Within rev-vdW-DF2, CH4 on the mixed aluminum/ruthenium-terminated RuAl (110) surface is found to have a longest C-H bond length within the adsorbate of 1.12 Å.